Computed values

[RPBE//rev-vdW-DF2] the reaction CH3CH(CH3)OH* → CH3CH(CH2)OH* + H* on Ir(111) precovered with 1.9 (EtCp) per nm², 1.61 nm² cell (remark: any barrier to entering the layer is left out): apparent activation energy relative to the gas-phase reactant = 1.47 eV
[rev-vdW-DF2] the reaction Ru(cod)(CO)3* → Ru(CO)3* + cod* on Ru(0001) precovered with 7.5 CO per nm², 1.59 nm² cell, cod: 1,5-cyclooctadiene (remark: this method missed its lab check on clean surfaces' barriers; only an estimate, as no saddle converged): apparent activation energy relative to the gas-phase reactant = -1.09 eV, ETS(covered) − ETS(clean), both relative to the gas phase = 0.82 eV
[optB88-vdW//rev-vdW-DF2] loss of one H atom from adsorbed HCHO to the Mo(110) surface, leaving HCO* and H*, at a CH₂CHCHCH₂ precoverage of 1.8 per nm², lateral cell area: 1.12 nm² (remark: the same calculation in rev-vdW-DF2 missed its lab check on clean surfaces' barriers; the layer has a lower arrangement that the search missed; any barrier to entering the layer is left out): apparent activation energy relative to the gas-phase reactant = -1.99 eV
[r2SCAN+rVV10//rev-vdW-DF2] reaction Rh(acac)(cod)* → Rh(CH3C(O)CHC(CH2)O)(cod)* + H* on Rh(111) precovered with 7.6 O per nm², 1.57 nm² cell, acac: acetylacetonate, cod: 1,5-cyclooctadiene (remark: the same calculation in rev-vdW-DF2 missed its lab check on clean surfaces' barriers; the layer has a lower arrangement that the search missed; the layer rearranges into a higher form than its reference, and a lower one may exist; the search may have missed a lower arrangement of the layer; any barrier to entering the layer is left out; the slab's lower magnetic state isn't used): apparent activation energy relative to the gas-phase reactant = -1.74 eV